First-principles data

With r2SCAN meta-GGA, we obtain for Nb-doped α-Ga2O3 (space group R-3c), 1.56% Nb on the Ga sublattice, 6.5×10²⁰ cm⁻³ (periodic neutral impurities, r2SCAN lattice of the undoped host, spin-orbit coupling neglected) (remark: not checked against measurements; dopant states pin the Fermi level, so the carrier count is an estimate) an E − E_VBM of the second-lowest minority-spin Nb d level in the conduction band, band average of 6.18 eV, an onset of the second-lowest minority-spin Nb-d level in the conduction band above E_VBM of 6.10 eV, a top of the second-lowest minority-spin Nb d state within the conduction band, measured from the VBM of 6.28 eV, a niobium (Nb) d level filling, second-lowest minority-spin level in the conduction band of 0.0 % and a Nb projection of the second-lowest Nb d level in the minority-spin conduction band of 54 %.